compound, symmetry, case, theory, remark, result
YInSe2, R-3m, -, PET-OMAD-S (machine-learned potential), -, K0 40 GPa
NbIr, -, "(101) film, about 9 Å thick, with Ta for the outermost Nb", HSE06 hybrid DFT, -, work function Φ 4.79 eV
(110)-oriented VMnRuCo surface, F-43m, 8.2 Å film, PBEsol+DMFT, -, largest screened d-shell local moment in the paramagnetic phase 3.850 μ_B; instantaneous d-shell moment (maximum over sites) 3.958 μ_B
Pd2Ge, P31m, "aluminum replacing germanium (site 2 of 2), 1 in 9", DFT (PBEsol), -, electronic density of states near the Fermi level (within about 0.4 eV) 0.260 states/eV per atom
PtPd9Au2, P4/mmm, "neutral Au vacancy, 24-atom cell", DFT (PBEsol), -, electronic density of states near the Fermi level (within about 0.4 eV) 1.503 states/eV per atom
Ta3WRu2, P4/mmm, "neutral ruthenium-on-tantalum antisite defect (14-fold site), 24-atom cell, from the pure elements", HSE06 hybrid DFT, doubtful: it includes the strain energy of another functional's geometry, ΔEf 1.31 eV
(100)-oriented Na2HgSe2 surface, I4/mmm, 10.6 Å film, MACE-MPA-0 (machine-learned potential), -, surface energy σ 0.32 J/m^2
InAg8Te6, P1, middle pair, HISS, doubtful: it includes the strain energy of another functional's geometry, pair binding energy (negative = bound) -1.000 eV
(010)-oriented AgIn5 surface, Cmmm, 13.1 Å film, DFT-LDA, -, calculated E_gap 0.00 eV
GaS2, P-1, "cadmium replacing gallium, 1 in 12", r²SCAN+D3(BJ), -, a-axis lattice constant 3.671 Å; lattice parameter b 5.042 Å; c lattice constant 7.601 Å; average of the 4 shortest interatomic distances from the doping site 2.554 Å; relative change in volume per atom 1.736 %
WPt6In, P4/mmm, "neutral platinum-on-tungsten antisite defect, 32-atom cell, from the pure elements", DFT (PBEsol), -, ΔEf 0.24 eV
V6PtNi, Pm-3, "neutral nickel-on-platinum antisite defect, 32-atom cell, from the pure elements", DFT (PBEsol), -, ΔEf 1.17 eV